DFT results

scalar-relativistic MP2 gives an isolated neutral Tl–Bi atom pair (lowest electronic state obtained, classical binary collision, repulsive part of the potential only, energy in the centre-of-mass frame) (remark: not checked against measurements) a transport cross section at 100 eV of 6.32 Å² and a transport cross section at 300 eV of 4.28 Å².
PBEsol + defect scattering theory gives off-center H on Si's site in TiSi2 [Cmcm] (4c silicon site, first neighbor another silicon atom 2.51 Å away) (remark: not checked against measurements) a Tr(Δρ_0)/(3c) (c → 0) of 29.8 μΩ cm per at.%.
r2SCAN predicts that the Σ41 (910)[001] symmetric tilt grain boundary in bcc W (remark: not checked against measurements; may depend on the cell's size) has a W_sep of 6.60 J m⁻².
r2SCAN-D4/SMD//B3LYP-D4 with no outer waters gives the aqueous conversion of [BaCl(OH)(H2O)7] (distorted tricapped trigonal prismatic, singlet) to [BaCl(OH)(H2O)3] (trigonal bipyramidal, singlet) (liquid water as the balancing species) (remark: not checked against measurements) a standard Gibbs free energy change at 25 °C of 19.9 kJ mol⁻¹.
rev-vdW-DF2 gives Mo(NH)(OH)* dissociation to Mo(OH)N* and H* on the Mo/N termination of β-Mo2N(001) a N–H distance in the transition state, breaking bond of 1.50 Å, a transition-state imaginary-mode wavenumber with immobile slab atoms, sign dropped of 1318 cm^-1, a net adsorbate charge at the transition state from Bader analysis of -0.79 e and a ZPE correction to the forward barrier of -0.17 eV.
ωB97M-V//ωB97X-D3(BJ) predicts that the gas-phase dissociative electron attachment e⁻ + TiMeF2 → TiMeF⁻ + F (remark: not checked against measurements) has a minimum energy thermochemically required for the reaction at 0 K of 5.68 eV.
rev-vdW-DF2 predicts that the reaction AlH2(acac)* → AlH(acac)* + H* on Al-terminated θ-CuAl2(001) (acac: acetylacetonate) (remark: this method puts whole depositions too far uphill; the surface itself rearranges) has an energy of reaction with all species adsorbed separately of 0.13 eV.
r2SCAN predicts that near-interfacial H_i defect in an a-HfO2/a-SiO2 stack (0.8 Å inside a-SiO2 from interface 1, coordinated by 1 O (q = +1) or 1 Hf (q = -1)) (remark: one site in one model; a metastable level in HSE06; includes a wider rearrangement of the stack; the H stays a proton, with its electrons on the stack's own atoms; not converged with the cell's size; the same calculation in HSE06 missed its lab check) has a Fermi level above the amorphous HfO2 VBM at which charge states 0 and -1 have equal formation energy of 1.58 eV.
transition-state theory on rev-vdW-DF2//r2SCAN+rVV10 gives the reaction O-Zr(C5H5)(NMe2)2* + O3 → O-Zr(NMe2)2(C5H5O3)* (oxidant's insertion; following O-H* + ZrCp(NMe2)3 → O-Zr(C5H5)(NMe2)2* + HNMe2; the grafted Zr is bonded to two O of the surface) on hydroxylated m-ZrO2(-111) (4.5 bridging OH nm⁻²) (cell cross-section 1.33 nm² parallel to the surface) (remark: not checked against measurements; a higher saddle may lie on the way; one determinant describes ozone poorly) a common logarithm of the barrier-crossing frequency per free site, in s⁻¹, from the gas at 1 Torr and 200 °C of 1.2, a common logarithm of the barrier-crossing frequency per free site, in s⁻¹, from the gas at 1 Torr and 300 °C of 1.3 and a common logarithm of the barrier-crossing frequency per free site, in s⁻¹, from the gas at 1 Torr and 400 °C of 1.4.
optB88-vdW//rev-vdW-DF2 predicts that Ru(acac)3 adsorbed on Ru/Si-terminated CsCl-type RuSi(110) (acac: acetylacetonate) (remark: the same calculation in rev-vdW-DF2 missed its lab check on binding energies) has a ΔG of adsorption at 200 °C and a pressure of 10 Pa, harmonic adsorbate model of 0.53 eV, a ΔG of adsorption at 300 °C and a pressure of 10 Pa, harmonic adsorbate model of 0.93 eV and a ΔG of adsorption at 400 °C and a pressure of 10 Pa, harmonic adsorbate model of 1.31 eV.
r2SCAN predicts that C [Fd-3m] (hydrostatic tensile loading) has a change in volume at 0.8% average linear strain of 2.4 %, a change in volume at 2% average linear strain of 6.1 %, a change in volume at 4% average linear strain of 12.5 %, a change in volume at 6% average linear strain of 19.1 %, a change in volume at 8% average linear strain of 26.0 % and a change in volume at 10% average linear strain of 33.1 %.
B2GP-PLYP-D3(BJ)//ωB97X-D3(BJ) gives the dissociation of WSCl into WCl and S in the gas phase (remark: not checked against measurements) a bond dissociation energy at 0 K of 5.72 eV.